## ReNCl4 in I4, at 2 GPa
rVV10 results
lowest optical phonon frequency at Γ (imaginary shown as negative): 120.9 1/cm

## Ta2CB in P-6m2
DFT-r2SCAN results
ρλ perpendicular to the c-axis: 29.18 10⁻¹⁶ Ω m²
ρλ product along [001]: 9.894 10⁻¹⁶ Ω m²

## CsTl2InCl6 in R3, on the lattice of CsK2InCl6
DFT-HSE06 results
calculated energy gap: 4.50 eV

## Y2PtP in Amm2, on the lattice of Ca2PtP
vdW-DF2 results
remark: doubtful: it relaxed to a cell whose proportions differ from the given one's by over 8%
density of states N(E) averaged over approximately E_F ± 0.2 eV: 0.504 states/eV per atom
Fermi-surface average of v_F: 3.753 10⁵ m/s

## TeSe2 in R-3m
HSE06+D3(BJ) results
calculated energy gap: 0.40 eV

## Ag8BC3 in Pm-3m
PET-OMAD-S (machine-learned potential) results
B_0: 136 GPa

## TaIrCoAl in R3m, -2% biaxial strain in the (110) plane
DFT (LDA) results
max. atomic spin moment m_s: 1.078 μ_B

## WTi5C6 in P-6m2
DFT-PBEsol results
density of states N(E) averaged over approximately E_F ± 0.4 eV: 0.433 states/eV per atom

## KLi2P in R3m
DFT-PBEsol results
remark: doubtful
direction-averaged hole mass m_h (harmonic mean): 0.587 mₑ

## ordered Sn0.5Ge0.5Te in Pm
M06-SX results
calculated energy gap: 0.00 eV

## Mg2TiO4 in P-3m1, +4.5% shear strain between [1-100] and [0001]
DFT-HSE06 results
calculated energy gap: 6.04 eV

## ZrCo2P2 in P-3m1
mBEEF results
density of states N(E) averaged over approximately E_F ± 0.2 eV: 0.799 states/eV per atom

## Al2Ga2TeSe2S in Pm
r2SCAN+D3(BJ) results
mean separation ⟨d⟩ between gallium and its 4 closest neighbors: 2.515 Å
mean separation ⟨d⟩ between aluminum and its 4 closest neighbors: 2.439 Å

## Al3PSb2 in I-4m2, at 6 GPa
DFT-r2SCAN results
remark: without LO-TO splitting
ω_max(Γ): 418 1/cm

## ZnNiSb in F-43m
WC results
density of states N(E) averaged over approximately E_F ± 0.2 eV: 0.380 states/eV per atom
Fermi-surface average of v_F: 8.408 10⁵ m/s

## rock-salt MgSe in Fm-3m
DFT-r2SCAN results
remark: doubtful: it includes the strain energy of another functional's geometry
formation energy from the elements: -1.46 eV atom⁻¹
experiment: formation enthalpy -272 kJ/mol (NaCl type (B1), 298 K)